With G0W0 with spin-orbit coupling, we obtain for barite-type lead sulfate a calculated band gap E<sub>g</sub> of 6.1 eV.
Measurements on Sb2Se3 (Pnma) find a band gap of 1.2 eV (300 K). Calculations on monoclinic Sb<sub>2</sub>Se<sub>3</sub> (antimony selenide) (P2<sub>1</sub>/c, #14) with HSE06 hybrid DFT yield a calculated band gap E<sub>g</sub> of 1.5 eV.
Experimentally, Al2O3 (α, R-3c) has a band gap of 8.7 eV (single crystal). With HSE06 hybrid DFT, we obtain for Al2O3 (P21/c) a calculated band gap E<sub>g</sub> of 6.3 eV.
Calculations on tetragonal Er<sub>2</sub>Mg<sub>2</sub>Ru (I4/mmm, #139) with r2SCAN meta-GGA (remark: 4f levels left out) yield a calculated band gap E<sub>g</sub> of 0.0 eV.
With HSE06+D3, we obtain for Cs2Li3CuTe3 (C2/m) a calculated band gap E<sub>g</sub> of 1.9 eV.
With an optimally tuned hybrid with spin-orbit coupling, we obtain for monoclinic LiCuAl<sub>2</sub>S<sub>4</sub> (Pc, #7) a calculated band gap E<sub>g</sub> of 4.5 eV.
With B3LYP, we obtain for gamma-nickel orthosilicate a calculated band gap E<sub>g</sub> of 4.7 eV.
Calculations on triclinic Ba<sub>11</sub>As<sub>4</sub>Se<sub>5</sub> (P1, #1) with r2SCAN meta-GGA yield a calculated band gap E<sub>g</sub> of 1.6 eV.
In the lab, Nb5Ge3 (I4/mcm) shows a band gap of 0 eV (a metal, no gap). Calculations on tetragonal Nb<sub>5</sub>Ge<sub>3</sub> (I4/mcm, #140) with r2SCAN meta-GGA yield a calculated band gap E<sub>g</sub> of 0.0 eV.
With HSE06 hybrid DFT, we obtain for Ca9As2Se6 (P-31m) a calculated band gap E<sub>g</sub> of 1.3 eV.
Calculations on trigonal Nb<sub>11</sub>N<sub>14</sub> (P3<sub>1</sub>, #144) with r2SCAN meta-GGA yield a calculated band gap E<sub>g</sub> of 0.0 eV.
In experiments on SiC (α (hexagonal), P63mc), the band gap is 3.0 eV. Calculations on hexagonal SiC (silicon carbide) (P6<sub>3</sub>, #173) with GW (G0W0 from r²SCAN) yield a calculated band gap E<sub>g</sub> of 3.6 eV.
Calculations on LiBaSrMg2AlN4 (P21/m) with HSE06 hybrid DFT yield a calculated band gap E<sub>g</sub> of 2.6 eV.
With HSE06 hybrid DFT, we obtain for MoSi7Se8S7Cl (P1) a calculated band gap E<sub>g</sub> of 2.4 eV.
Calculations on orthorhombic Cs<sub>2</sub>MgS<sub>2</sub> (Ibam, #72) with r²SCAN+rVV10 yield a calculated band gap E<sub>g</sub> of 3.3 eV.
Calculations on Sr<sub>3</sub>Y<sub>2</sub>Ge<sub>3</sub>O<sub>12</sub> garnet with HSE06 hybrid DFT yield a calculated band gap E<sub>g</sub> of 5.1 eV.
With HSE06 hybrid DFT, we obtain for cubic Sm<sub>3</sub>Cu<sub>3</sub>Sb<sub>4</sub> (I-43d, #220) (remark: 4f levels left out) a calculated band gap E<sub>g</sub> of 0.5 eV.
With HSE06 hybrid DFT, we obtain for rhombohedral CaTi(BO<sub>3</sub>)<sub>2</sub> (R-3, #148) a calculated band gap E<sub>g</sub> of 4.9 eV.
With r2SCAN meta-GGA, we obtain for cubic Ti<sub>10</sub>Mo<sub>6</sub>N<sub>15</sub> (Im-3m, #229) a calculated band gap E<sub>g</sub> of 0.0 eV.
Calculations on cubic CsSiAsTe (P-43m, #215) with HSE06 hybrid DFT yield a calculated band gap E<sub>g</sub> of 2.4 eV.
Calculations on orthorhombic CaGaI<sub>3</sub> (Pnma, #62) with HSE06 hybrid DFT yield a calculated band gap E<sub>g</sub> of 3.7 eV.
Calculations on Ca2PaN3 (C2/c) with HSE06 hybrid DFT yield a calculated band gap E<sub>g</sub> of 2.9 eV.
With HSE06 hybrid DFT, we obtain for Pb2HfO6 (P21/c) a calculated band gap E<sub>g</sub> of 1.9 eV.
Calculations on orthorhombic NbO(PO<sub>4</sub>) (niobium oxyphosphate) (Pca2<sub>1</sub>, #29) with HSE06 hybrid DFT yield a calculated band gap E<sub>g</sub> of 4.1 eV.
With HSE06 hybrid DFT, we obtain for orthorhombic CaFe<sub>2</sub>AsN (Cmcm, #63) a calculated band gap E<sub>g</sub> of 0.0 eV.
Calculations on tetragonal MgAl<sub>2</sub>SnP<sub>4</sub> (I-4, #82) with evGW0 yield a calculated band gap E<sub>g</sub> of 2.5 eV.
With r2SCAN meta-GGA, we obtain for tetragonal Sr<sub>23</sub>O<sub>22</sub>(O<sub>2</sub>)<sub>2</sub> (P4/mmm, #123) a calculated band gap E<sub>g</sub> of 0.2 eV.
With HSE06 hybrid DFT, we obtain for triclinic Li<sub>2</sub>Mo<sub>2</sub>Se<sub>3</sub> (P-1, #2) a calculated band gap E<sub>g</sub> of 2.0 eV.
With HSE06 hybrid DFT, we obtain for rhombohedral AlVO<sub>3</sub> (R-3, #148) a calculated band gap E<sub>g</sub> of 3.0 eV.
Calculations on tetragonal Mg<sub>3</sub>Al<sub>2</sub>Ge<sub>3</sub>P<sub>8</sub> (P-4, #81) with HSE06 hybrid DFT yield a calculated band gap E<sub>g</sub> of 2.1 eV.
Calculations on hexagonal Tl<sub>2</sub>GeO<sub>3</sub> (P6<sub>3</sub>/mmc, #194) with HSEsol yield a calculated band gap E<sub>g</sub> of 2.1 eV.
With HSE06 hybrid DFT, we obtain for monoclinic PbZr<sub>2</sub>O<sub>6</sub> (Pc, #7) a calculated band gap E<sub>g</sub> of 2.2 eV.